Within r2SCAN+rVV10, monoclinic (P21/c) ZrO2 with Sn on 3.12% of the cation sites and uncompensated vacancies on 3.12% of the O sites (stress-free, one quasi-random Zr31SnO62 cell) is found to have an average Born effective charge of Sn of 1.85 e, an average Born effective charge of Zr of 5.31 e and an average Born effective charge of O of -2.69 e.